Calculated properties

Compound & Symmetry & Functional & Energy relative to the composition-weighted average of Al$_2$TiO$_5$ and Ga$_2$TiO$_5$ in their Cmcm forms [meV per atom] \\
\hline
AlGa$_3$Ti$_2$O$_{10}$ & Cm & DFT-r2SCAN & 4.124 \\